First-principles data

- alpha-silicon nitride, +4.5% biaxial strain in the (11-20) plane, other dimensions held: GFN1-xTB (tight binding) energy relative to the unstrained cell 59.64 meV/atom, mean in-plane stress, positive in tension 16.93 GPa
- Cr2IrRh (space group P4/mmm): DFT (r2SCAN) (remark: doubtful: the cell and its end members may not have kept one structure) energy of mixing from CrRh and CrIr in the P4/mmm structure -5.851 meV/atom
- AsAuBaSr (space group F-43m): DFT (r2SCAN) hole mass (harmonic mean over directions) 0.243 m_e
- AuO2Y (space group R-3m): HSEsol computed band gap 3.57 eV
- CrB-type niobium monoboride, +0.8% biaxial strain in the (001) plane: DFT (r2SCAN) (remark: without LO-TO splitting) top optical phonon 617 cm⁻¹
- CaZnP (space group C2/m), +2% uniaxial strain along [010]: HSE12s lowest optical phonon at the zone centre (negative if imaginary) 123.7 cm⁻¹
- BPt2 (space group Pnnm): PET-OMat-S (machine-learned potential) volume 13.3 Å³ per atom
- Al2InN3 (space group I-4m2), +0.5% biaxial strain in the (001) plane: revPBE0 computed band gap 3.66 eV
- Sc6Sn2N (space group P-3m1): r2SCAN+rVV10 computed band gap 0.00 eV
- CuF6LiSr (space group P312): TM (remark: doubtful: it includes the strain energy of another functional's geometry) energy of formation -2.69 eV per atom
- Cd5HgSe6 (space group P31m): DFT (PBEsol) lowest optical phonon at the zone centre (negative if imaginary) 28.98 cm⁻¹, mean lattice thermal conductivity at 300 K 2.451 W/(m K), lattice thermal conductivity along the c axis at 300 K 2.705 W/(m K)
- GeSc2Se (space group R-3m): DFT (PBEsol) resistivity times mean free path, ρλ (in the basal plane) 29.34 10⁻¹⁶ Ω m², resistivity times mean free path, ρλ (along c) 40.87 10⁻¹⁶ Ω m²
- C5Nb2Si2Ti (space group R3m): PET-OMat-S (machine-learned potential) elastic constant C44 34.45 GPa, Poisson's ratio (Hill average) 0.345, longitudinal speed of sound in a polycrystal 7.571 km/s, transverse speed of sound in a polycrystal 3.683 km/s, elastic Debye temperature 528.4 K
- Al3NiRu2 (space group Cmmm): PBEsol+DMFT largest lasting moment of a d shell in the paramagnet 0.011 μB, largest instantaneous moment of a d shell 1.352 μB, mass enhancement of the quasiparticles 1.130
- AsIn4PSb2 (space group Amm2): DFT (r2SCAN) lowest optical phonon at the zone centre (negative if imaginary) 37.08 cm⁻¹
- Br2H3ISe3Th3 (space group Cm): SevenNet-0+D3(BJ) (machine-learned potential) volume 24.0 Å³ per atom
- BaMg4SiSn2 (space group P4/mmm): DFT (PBEsol) computed band gap 0.00 eV
- As2NiPdZn2 (space group P-4m2), +0.75% uniaxial strain along [100]: hybrid DFT (HSE06) density of states within about 0.2 eV of the Fermi level 0.212 states/eV per atom, energy relative to the unstrained cell 0.220 meV/atom, uniaxial stress, positive in tension 0.651 GPa
- Al5GaN4P2 (space group P3m1), at 3 GPa: DFT (r2SCAN) volume 13.0 Å³ per atom
- B19 MoIr (space group Pmma): MS1 density of states within about 0.2 eV of the Fermi level 0.650 states/eV per atom, mean Fermi velocity 5.584 10⁵ m/s
- rock-salt chromium monocarbide, +0.8% biaxial strain in the (110) plane: DFT (LDA) computed band gap 0.00 eV
- AlGaNbTi (space group Pmmm): r2SCAN+SOC energy of formation -0.45 eV per atom
- PbSe2Te2Zn3 (space group Cmm2): DFT (PBEsol) energy of formation -0.39 eV per atom
- L10 FePt (space group P4/mmm), at 6 GPa: DFT (LDA) lowest optical phonon at the zone centre (negative if imaginary) 178.9 cm⁻¹